RuSi2 (space group P6/mmm, hexagonal) by SCAN (remark: doubtful: it includes the strain energy of another functional's geometry) => formation energy 0.34 eV per atom [experimental value: RuSi2 (phase not stated): formation enthalpy = -16 kcal/mol (298 K)]
lead monoselenide (space group P6_3/mmc, hexagonal) by DFT (LDA) => formation energy -0.47 eV per atom [experimental value: PbSe (Fm-3m): formation enthalpy = -102.9 kJ/mol (298 K)]
CdBe4S3Se2 (space group R3m, rhombohedral) by r²SCAN+rVV10 => formation energy -1.00 eV per atom
Sr2ZrTiO6 (space group Pmm2, orthorhombic) by rVV10 (remark: doubtful: it includes the strain energy of another functional's geometry) => formation energy -3.43 eV per atom
VTaGe2 (space group R-3m, rhombohedral) by DFT-PBE => formation energy 0.10 eV per atom
CaZrBi2 (space group R-3m, rhombohedral) by DFT-PBE => formation energy -0.56 eV per atom
WTaSe3Te (space group Imm2, orthorhombic) by PBE+D3(BJ) => formation energy -0.55 eV per atom
Ir4GeSi3 (space group R3, rhombohedral) by DFT (LDA) => formation energy -0.52 eV per atom